VS$_{2}$ (P$\bar{3}$m1, #164), 2D slab, 2 layers thick by LDA -> DOS within ~0.2 eV of E$_{F}$ 0.692 states/eV per atom
AlB4As5 (R3m), (11-20) surface, 5.3 Å film by GGA-PBEsol -> DOS within ~0.2 eV of E$_{F}$ 0.281 states/eV per atom
Ru$_{3}$Co (Imm2, #44) by GGA-PBEsol -> DOS within ~0.2 eV of E$_{F}$ 1.032 states/eV per atom, average Fermi velocity 3.971 10⁵ m/s, spin polarisation near the Fermi level 4.74 %, largest local spin magnetic moment μ$_{spin}$ 0.701 μB
PdNiIn3 (P3m1), (11-20) surface, 4.4 Å film by r²SCAN -> DOS within ~0.2 eV of E$_{F}$ 0.487 states/eV per atom
rock-salt TiN (Fm-3m), (001) surface, 6.3 Å film by GGA-PBE -> DOS within ~0.2 eV of E$_{F}$ 0.382 states/eV per atom
NaAlSi (P4/nmm, #129) by r²SCAN -> DOS within ~0.2 eV of E$_{F}$ 0.086 states/eV per atom
Au$_{3}$Li (Pm$\bar{3}$m, #221), (111) surface, 6.9 Å thick film by GGA-PBEsol (remark: doubtful) -> DOS within ~0.2 eV of E$_{F}$ 0.411 states/eV per atom
ordered Sn$_{0.5}$Ge$_{0.5}$Sb (R3m, #160), (11$\bar{2}$0) surface, 9.7 Å thick film by GGA-PBEsol (remark: doubtful) -> DOS within ~0.2 eV of E$_{F}$ 0.302 states/eV per atom